r²SCAN gives zinc titanium fluoride (ZnTiF6) (space group R-3) an elastic shear modulus of 28.9 GPa, an E of 58.6 GPa, a Poisson's ratio (μ) of 0.01, a theoretical density of 3.65 g cm⁻³, a K of 15.3 GPa and an elastic anisotropy index Aᵁ of 3.3.

r²SCAN predicts that the Y-Mn-Ni compound Y3Mn2Ni7 (space group R-3m) has an elastic shear modulus of 56.3 GPa, an E of 147 GPa, a Poisson's ratio (μ) of 0.30, a theoretical density of 7.31 g cm⁻³, a K of 125 GPa and an elastic anisotropy index Aᵁ of 0.25.

r²SCAN predicts that La4Pd12Ag (space group Im-3m) has an elastic shear modulus of 25.3 GPa, an E of 70.7 GPa, a Poisson's ratio (μ) of 0.40, a theoretical density of 9.93 g cm⁻³, a K of 117 GPa and an elastic anisotropy index Aᵁ of 0.02.

r²SCAN+rVV10 predicts that KSeH (space group R3m) has an elastic shear modulus of 6.6 GPa, an E of 17.4 GPa, a Poisson's ratio (μ) of 0.31, a theoretical density of 2.65 g cm⁻³, a K of 15.2 GPa and an elastic anisotropy index Aᵁ of 5.8.

r²SCAN predicts that SrMnOS (space group Cmc21) has an elastic shear modulus of 29.6 GPa, an E of 77.0 GPa, a Poisson's ratio (μ) of 0.30, a theoretical density of 3.93 g cm⁻³, a K of 64.3 GPa and an elastic anisotropy index Aᵁ of 0.70.

r²SCAN predicts that the Y-Au-In-Al compound Y2Au4InAl3 (space group P-4m2) has an elastic shear modulus of 31.8 GPa, an E of 86.8 GPa, a Poisson's ratio (μ) of 0.37, a theoretical density of 9.50 g cm⁻³, a K of 107 GPa and an elastic anisotropy index Aᵁ of 0.32.

r²SCAN predicts that cobalt aluminum chromium sulfide (CoAlCr4S8) (space group F-43m) has an elastic shear modulus of 43.6 GPa, an E of 114 GPa, a Poisson's ratio (μ) of 0.30, a theoretical density of 3.72 g cm⁻³, a K of 96.6 GPa and an elastic anisotropy index Aᵁ of 0.19.

r²SCAN predicts that AgBi2RuO6 (space group R3) has an elastic shear modulus of 14.6 GPa, an E of 41.6 GPa, a Poisson's ratio (μ) of 0.42, a theoretical density of 8.57 g cm⁻³, a K of 69.9 GPa and an elastic anisotropy index Aᵁ of 8.0.